Computed values

At the r2SCAN level, Zr₂N (#141) shows a rigidity modulus of 92 GPa and an elastic modulus of 234 GPa.